DFT results

[PBEsol (partly with r²SCAN force constants) + T-matrix and Boltzmann transport] β-SiC, point defect Fe_C, neutral, Fe relaxed off the site, like an interstitial beside a vacancy, 1e20 defects/cm³ (remark: the same calculation in r2SCAN missed its lab check; from a small supercell, whose images affect the defect strongly; rough, as a distortion around the defect is nearly unstable): average phonon-defect scattering rate at 2 THz due to force-constant changes only = 2.5 ns⁻¹, average phonon-defect scattering rate at 3 THz due to force-constant changes only = 96 ns⁻¹, average phonon-defect scattering rate at 4 THz due to force-constant changes only = 98 ns⁻¹, average phonon-defect scattering rate at 6 THz due to force-constant changes only = 44 ns⁻¹, average phonon-defect scattering rate at 8 THz due to force-constant changes only = 130 ns⁻¹, average phonon-defect scattering rate at 12 THz due to force-constant changes only = 150 ns⁻¹